{"compound": "monoclinic PbMg4S3Se2", "space_group": "No. 12", "method": "HSE", "remark": "doubtful: it includes the strain energy of another functional's geometry", "E_form [eV/atom]": -1.27}
{"compound": "orthorhombic LaWN3", "space_group": "No. 63", "method": "r²SCAN", "E_form [eV/atom]": -1.14}
{"compound": "rhombohedral Al5P3Bi2", "space_group": "No. 160", "method": "GGA-PBEsol", "E_form [eV/atom]": -0.19}
{"compound": "hexagonal Sn3C", "space_group": "No. 186", "method": "PET-MAD-S 1.6 (machine-learned potential)", "E_form [eV/atom]": 0.58}
{"compound": "tetragonal SrYRu2Ge2", "space_group": "No. 99", "method": "MS0", "E_form [eV/atom]": -0.60}
{"compound": "triclinic Al2SeSBr2", "space_group": "No. 2", "method": "SCAN+rVV10", "E_form [eV/atom]": -1.29}
{"compound": "tetragonal Nb4CN", "space_group": "No. 119", "method": "r²SCAN", "E_form [eV/atom]": -0.70}
{"compound": "Pt3Ag2Cu", "space_group": "P-3m1", "method": "r2SCAN+rVV10", "E_form [eV/atom]": -0.11}
{"compound": "TaNbFe", "space_group": "Imma", "method": "LDA", "remark": "doubtful: it includes the strain energy of another functional's geometry", "E_form [eV/atom]": 0.00}
{"compound": "Cd2SrO3", "space_group": "P-3m1", "method": "r²SCAN", "E_form [eV/atom]": -1.83}
{"compound": "Ti2MoAl", "space_group": "Fm-3m", "method": "r²SCAN", "E_form [eV/atom]": -0.36}
{"compound": "tetragonal KNa4CuO2Se", "space_group": "No. 123", "method": "GGA-PBEsol", "E_form [eV/atom]": -1.10}
{"compound": "monoclinic SnPtSe4", "space_group": "No. 10", "method": "r²SCAN", "E_form [eV/atom]": -0.19}
{"compound": "ZnHfN2", "space_group": "R-3m", "method": "SOGGA", "E_form [eV/atom]": -0.98}
{"compound": "SrGaN", "space_group": "P4/nmm", "method": "mBEEF", "E_form [eV/atom]": -0.69}
{"compound": "monoclinic K2TiF4Cl2", "space_group": "No. 12", "method": "GGA-PBEsol", "E_form [eV/atom]": -2.79}